Calculations on the reaction Al(CH3)3* → Al(CH3)2* + CH3* on Al/Ni-terminated NiAl(110) precovered with 2.4 dmap per nm² (1.64 nm² cell, dmap: 1-dimethylamino-2-propoxide) with harmonic transition-state theory on RPBE//rev-vdW-DF2 (remark: the layer rearranges into a higher form than its reference, and a lower one may exist; the layer rearranges into a lower form than its reference; the layer has a lower arrangement that the search missed; the saddle has no imaginary mode on a rigid slab) yield a log₁₀(k_−1/s⁻¹), reverse step, per site with θ = 1 for each reacting adsorbate, T = 300 °C of 4.4.